Simulation summary

## Pb4Nb3Se6 in P31m, no. 157
r2SCAN+rVV10 results
total magnetic moment per atom: 0.00 μ_B/atom